{"compound": "low-density a-InGaZnO4 model with ρ = 5.53 g·cm⁻³", "system": "In atom (bonded to 5 O; 2.87 Å from the defect) at an O vacancy (charge +2; the missing O was bonded to 2 In and 1 Zn; nearest metals Zn at 2.8 Å, In at 2.9 Å, Zn at 3.2 Å, In at 3.3 Å and Ga at 3.6 Å)", "method": "LAK on r2SCAN geometries", "remark": "such values missed their lab check, which had only other elements; a learned potential made the glass", "¹¹⁵In quadrupolar coupling constant C_Q [MHz]": 362}